DFT results

Ta4GaB(110) surface (#124), film 8.5 angstroms in thickness
functional: HSE
work function: 4.0 eV

NaGaCl4 (#19), point defect Cd_{Na}, sublattice concentration 1/4
functional: TM
remark: doubtful: it includes the strain energy of another functional's geometry
substitution energy: 3.6 eV

InGa7Te2Se6 (#1), point defect Se_{Te}^{0} (next to 1 Ga and 2 In), 32-atom supercell, elemental reference states
functional: PBEsol+D3(BJ)
remark: doubtful: it includes the strain energy of another functional's geometry
formation energy: -0.6 eV

Ti4MnTe4 (#87)
functional: GGA-PBEsol
density: 6.887 g/cm³
mean distance to the nearest neighbour: 2.741 Å
lattice constant a: 9.845 Å
lattice constant c: 3.766 Å
mean distance from Ti to its 7 nearest neighbours: 2.764 Å
mean distance from Mn to its 7 nearest neighbours: 2.797 Å

MgHfPtZn(110) surface (#216), film 6.8 angstroms in thickness
functional: r2SCAN+D3(BJ)+SOC
work function: 4.1 eV

Al2B2P3Sb (R3m)
functional: PET-OMat-S (machine-learned potential)
lowest optical phonon at the zone centre (negative if imaginary): 82.09 cm⁻¹

Sr3Si2As4(001) surface (#15), film 6.2 angstroms in thickness
functional: GGA-PBEsol
remark: doubtful: this method may have relaxed the cell to another structure than the given one
calculated band gap: 0.8 eV

CuAsO2, two-dimensional crystal
functional: HSE
calculated widest gap near the Fermi level: 3.256 eV
calculated gap between filled and empty levels: 3.256 eV